DFT results

Task: estimate the DFT-r2SCAN result for the carbon–silicon complex (C_i–Si_C) in diamond (carbon) (charge state +1, C1 symmetry, close to Cs).
Answer: smallest bond length r(C–C) in the defect center 1.296 Å and net μ_spin 1 Bohr magnetons